First-principles data

| Crystal | Space group | System | Method | Remark | Result |
|---|---|---|---|---|---|
| 4H-silicon carbide | P63mc | beryllium–arsenic complex (Be(Si)–As(Si)), polytype 4H, defect charge -1, Si position with 4-fold C coordination at 1.89-1.90 Å | r²SCAN | - | q_Bader(C) for one atom 1.1 Å from the defect center -2.19 e; average Bader charge of 2 C atoms 2.4 Å from the defect center -2.75 e; average Bader charge of 2 C atoms 2.5 Å from the defect center -2.26 e; q_Bader(Si) for one atom 2.6 Å from the defect center 2.73 e; q_Bader(C) for one atom 3.2 Å from the defect center -2.75 e; q_Bader(C) for one atom 3.3 Å from the defect center -2.28 e |
| hydrogen-free diamond(100) (2×1) symmetric-dimer surface | - | surface C atom (bonded to H and 3 C; 0.1 Å above the adsorbate-free surface's top heavy atom) beside reacted acetylacetone (enol) (split into C5H7O2 (on C) and H (on C)), surface concentration Γ = 0.99 nm⁻² | r2SCAN on r2SCAN+rVV10 geometries | other products may be lower | Q_Bader of C (ground state) -0.02 e; final-state partial charge on C from Bader analysis, including the charge of the core hole -0.99 e |
| O-covered Ir(111) (0.25 ML, fcc sites, 2×2) | - | C atom (bonded to H and 2 C, and to Ir of the surface) of intact adsorbed (1,3-cyclohexadiene)(methylcyclopentadienyl)iridium, surface concentration Γ = 0.98 nm⁻² | r2SCAN on r2SCAN+rVV10 geometries | partly dissociated, with a bond stretched by over 18%; a bond of the surface opens | Q_Bader of C (ground state) -0.12 e; final-state partial charge on C from Bader analysis, including the charge of the core hole -1.06 e; increase in the adsorbate's Bader electron population with the core hole (an overestimate of the charge transfer) 0.88 |
| bare w-ZnO(10-10) | - | C atom (in C4H10N; bonded to 3 H and C; one of 2 alike) of the adsorbed product of the step SiH2(NEt2)2 → SiH2(NEt2)* + NEt2*, surface concentration Γ = 0.75 nm⁻² | r2SCAN on r2SCAN+rVV10 geometries | the product may have lower forms | Q_Bader of C (ground state) 0.02 e; final-state partial charge on C from Bader analysis, including the charge of the core hole -1.09 e; increase in the adsorbate's Bader electron population with the core hole (an overestimate of the charge transfer) 0.17; CLS_max − CLS_min for C 1s over like atoms (initial state) 0.30 eV |
| α-cristobalite-type SiO2(101) with a surface OCH3 concentration of 4.9 × 10¹⁸ m⁻² | - | C atom (in C2H6Ga; bonded to 3 H and Ga; one of 2 alike) of reacted GaMe3 (split into C2H6Ga (on O) and C2H6 (with CH3 from the slab, with no bond to the surface)), surface concentration Γ = 0.61 nm⁻² | r2SCAN on r2SCAN+rVV10 geometries | other products may be lower | Q_Bader of C (ground state) -0.45 e; final-state partial charge on C from Bader analysis, including the charge of the core hole -1.22 e; increase in the adsorbate's Bader electron population with the core hole (an overestimate of the charge transfer) 0.19; CLS_max − CLS_min for C 1s over like atoms (initial state) 0.07 eV |
| bare TiN(100) | - | C atom (bonded to H, 2 C and Ru; one of 5 alike) of intact adsorbed RuCpEt(CO)2, coverage 0.86 per nm² | r2SCAN on r2SCAN+rVV10 geometries | the hole is probably overscreened in this small cell; a charge-transfer final state, so the main line may lie higher | final-state partial charge on C from Bader analysis, including the charge of the core hole -1.27 e; increase in the adsorbate's Bader electron population with the core hole (an overestimate of the charge transfer) 0.79 |
| pristine Cu2O(111) | - | C atom (bonded to 3 H and Si; one of 3 alike) of intact adsorbed SiMe3Cl, surface concentration Γ = 0.81 nm⁻² | r2SCAN on r2SCAN+rVV10 geometries | another termination may be more stable; the surface is metastable, as it has a lower form; includes a rearrangement of the slab; at best metastable, as a reacted form is lower | Q_Bader of C (ground state) -0.81 e; final-state partial charge on C from Bader analysis, including the charge of the core hole -1.45 e; increase in the adsorbate's Bader electron population with the core hole (an overestimate of the charge transfer) 0.12; CLS_max − CLS_min for C 1s over like atoms (initial state) 0.31 eV |
| bare (0001)-oriented β-Si3N4 surface | - | C atom (in C5H5Mg; bonded to H and 2 C, and to N of the surface) of reacted MgCp2 (split into C5H5Mg (on N and Si) and C5H5 (on Si)), surface concentration Γ = 0.67 nm⁻² | r2SCAN on r2SCAN+rVV10 geometries | the surface is metastable, as it has a lower form; other products may be lower | Q_Bader of C (ground state) 0.34 e; final-state partial charge on C from Bader analysis, including the charge of the core hole -0.66 e; increase in the adsorbate's Bader electron population with the core hole (an overestimate of the charge transfer) 0.74 |